Simulation summary

With DD-PBE0 on HSE06 geometries, we obtain for the silicon-lithium pair (SiGa–LiGa) in GaN (charge +1, spin 1, about C1 symmetry, nucleus: Ga with 4 N at 1.93 to 1.98 Å, 1.94 Å from the atom with the most spin) (remark: the isotropic part lacks core polarization) an isotropic hyperfine parameter a(⁶⁹Ga) of -55.5 MHz and a ⁶⁹Ga anisotropic hyperfine parameter b (A∥ = a + 2b) of 1.16 MHz.